| compound | symmetry | case | method | remark | result |
|---|---|---|---|---|---|
| amorphous In-Zn-O with In:Zn = 1:1 | - | O atom (bonded to 1 In and 3 Zn; to 1 In and 2 Zn without the defect; 3.71 Å from the defect) at interstitial H (charge -1; as H on metal; nearest metals Zn at 1.6 Å, In at 1.9 Å, Zn at 2.4 Å, Zn at 2.7 Å and In at 2.8 Å) | r2SCAN meta-GGA | not checked against measurements; a learned potential made the glass; usually not the lowest form at this charge; without the cell's charged background, about 0.2 eV higher per unit of positive charge; with the core hole its sign may differ | O 1s XPS binding energy shift (initial-state approximation) referenced to the mean of all O sites in the defect-free film 0.12 eV; ΔEB(O 1s, initial state) with respect to the same site in the defect-free cell 0.28 eV |
| bare Cu(111) as against amorphous Al₂O₃ with 7.2 × 10¹⁴ OH/cm² | - | initial uptake of trimethylaluminium with no inhibitor, precursor partial pressure 10 Pa | transition-state theory on r2SCAN+rVV10 (no better than guessing on published processes) | this method missed its lab check on sticking probabilities; first steps on ideal surfaces, not a film's selectivity; one patch of a glass that a learned potential made; the limits are for a further step that takes 1 s or no time; the slab has a lower form; this approach missed its lab check on selectivity; uptake on Cu(111) may be too high | lower limit of log10 of the uptake-rate ratio Cu(111)/Al₂O₃ at 150 °C -2.6; lower limit of log10 of the uptake-rate ratio Cu(111)/Al₂O₃ at 250 °C -3.0; lower limit of log10 of the uptake-rate ratio Cu(111)/Al₂O₃ at 350 °C -3.2; upper limit of the log10 uptake-rate ratio Cu(111)/Al₂O₃ at 150 °C 0.0; upper limit of the log10 uptake-rate ratio Cu(111)/Al₂O₃ at 250 °C 0.0; upper limit of the log10 uptake-rate ratio Cu(111)/Al₂O₃ at 350 °C 0.0 |
| monoclinic (P21/c) Hf0.5Zr0.5O2 with Sn on 18.8% of the cation sites | - | stress-free, one quasi-random Hf13Zr13Sn6O64 cell | r2SCAN meta-GGA | - | one third of the trace of the static dielectric tensor at fixed strain 19.2; minimum principal static dielectric constant (clamped, constant strain) 15.2; second-largest principal static permittivity at constant strain 19.6; highest principal static relative permittivity at constant strain 22.9 |
| β-Si3N4 | P63/m | C on Si's site, charge -1, spin 1/2, about C1 symmetry, nucleus: Si with 4 N at 1.72 to 1.75 Å, 2.72 Å from the atom with the most spin | HSE06 hybrid DFT | this charge is never the stable one; the isotropic part lacks core polarization | ²⁹Si A-tensor principal component of least magnitude -45.5 MHz; intermediate-magnitude principal value of the ²⁹Si hyperfine tensor -46.0 MHz; largest-magnitude principal component of A(²⁹Si) -52.9 MHz |